Calculations on polar orthorhombic (Pca21) HfO2 with Er on 6.25% of the cation sites and compensating vacancies on 1.56% of the O sites ((111) film at +2% biaxial strain, one quasi-random Hf30Er2O63 cell) with r²SCAN+rVV10 yield an average polar anion displacement relative to the fluorite structure of 0.249 Å and a half the trace of the in-plane stress tensor (tensile positive) of 6.6 GPa.